{"compound": "Co2Ni9ZnO16", "space_group": "P-4m2", "method": "PBE+U", "energy of formation [eV per atom]": -1.16}
{"compound": "Sn2ZrTiO6", "space_group": "Pmm2", "system": "+3% uniaxial strain along [010]", "method": "PBEsol", "remark": "doubtful", "mean electron mass [electron masses]": 0.32}
{"compound": "SbTiNbO6", "space_group": "P-1", "system": "-0.5% biaxial strain in the (001) plane", "method": "PBEsol", "volume [Å³ per atom]": 12.1}
{"compound": "Tl2ClI", "system": "2D sheet, +3% biaxial strain in its plane", "method": "rSCAN", "remark": "doubtful", "electron affinity [eV]": 2.77}